compound & symmetry & case & functional & remark & log₁₀ cv for 50% Cl trapping at 100 °C (cv in vacancies per host atom) & log₁₀ cv for 50% Cl trapping at 400 °C (cv in vacancies per host atom) & log₁₀ cv for 50% Cl trapping at 800 °C (cv in vacancies per host atom) \\
\hline
RuO2 (ruthenium dioxide) & No. 136 & one Cl atom captured by the Ru monovacancy & r2SCAN+rVV10 on rescaled r2SCAN geometries & not checked against measurements; run without spin, though r2SCAN would give the crystal moments & -45.9 & -25.6 & -16.2 \\